Compound	Case	Method	Remark	Minimum harmonic wavenumber among the band's modes [cm^-1]	Harmonic frequency ω of the band's highest-frequency mode [cm^-1]	ω_harm for an E-field along the surface normal [cm^-1]	Harmonic wavenumber ν̃ probed by an in-plane electric field [cm^-1]
amorphous SiO2 with a surface OH density of 4.1 nm⁻²	band of the O-C stretch of CH3 bonded to O (mixed with the bend of OH bonded to Si; skeletal bend at Si bonded to C and three O; 2 modes per cell) at the reacting site after the step O-H* + Si(nPr)(OMe)3 → O-Si(nPr)(OMe)2* + MeOH, 1.5 nm² per periodic cell	r2SCAN+rVV10	such values missed their lab check in r2SCAN+rVV10; one small patch, and a learned potential made the glass; the product may have lower forms	1079	1105	1100	1093